DFT results

PBEsol gives PdNi2 in P-3m1 (remark: doubtful) a density of states within about 0.2 eV of the Fermi level of 1.670 states/eV per atom and a largest spin moment on one atom of 0.720 μB.
PBE gives TaNbMo2As4 in Pm (-2.4% biaxial strain in the (001) plane) a calculated band gap of 0.00 eV.
PBEsol gives C1 Si1 Sn1 Ta1 in Pmm2 (at 5 GPa) a volume of 15.9 Å³ per atom.
HSE06@PBE predicts that HgTe in P3221 has a calculated smallest direct gap of 0.911 eV. When HgTe (F-43m) is measured, the band gap is 0.0 eV (300 K).